Computed values

Within DFT-HSE06, monoclinic Al4 Ge3 Se4 Si1 (Pm) is found to have a calculated smallest direct gap of 1.31 eV and a calculated Eg^SOC of 1.18 eV.
cubic Ca2 H6 Ru1 (Fm-3m) was studied in DFT-HSE06, where its calculated smallest direct gap equals 3.91 eV.